{"formula": "TiSi2 deposited by thermal ALD (Ti(CH3)Cl3 pulse, then SiH3CH3 pulse) on Si/Ti-terminated C54-TiSi2(131) (axes a < b < c)", "case": "doses: 10 Pa for 2 s then 100 Pa for 10 s, with 5 s purges", "xc": "a mean-field microkinetic model on r2SCAN+rVV10//rev-vdW-DF2 (worse than guessing on published processes)", "remark": "this model missed its lab check; growth from the precursor alone may be false; the model has no sink for the precursor's carbon, so any that stays limits growth; saturation is unsure, as dense layers rebuild the surface; no growth of TiSi2, with solid C favoured; that may be false, as this functional puts deposition too far uphill", "net number of Si atoms deposited per unit area per cycle at 300 °C [atoms/nm²]": 0.00, "net number of Ti atoms deposited per unit area per cycle at 300 °C [atoms/nm²]": 0.00, "net number of Si atoms deposited per unit area per cycle at 400 °C [atoms/nm²]": 0.00, "net number of Ti atoms deposited per unit area per cycle at 400 °C [atoms/nm²]": 0.00}
{"formula": "ZrI4/SiH4 thermal ALD of ZrSi2 on the Si-terminated ZrSi2(021) surface (axes c < a < b)", "case": "doses: 10 Pa for 2 s then 100 Pa for 10 s, with 5 s purges", "xc": "a mean-field microkinetic model on RPBE//rev-vdW-DF2 (worse than guessing on published processes)", "remark": "this model missed its lab check; some by-products' volatility is assumed; no growth of ZrSi2; that may be false, as this functional puts deposition too far uphill", "net number of Si atoms deposited per unit area per cycle at 400 °C [atoms/nm²]": 0.060, "net number of Zr atoms deposited per unit area per cycle at 400 °C [atoms/nm²]": 0.058}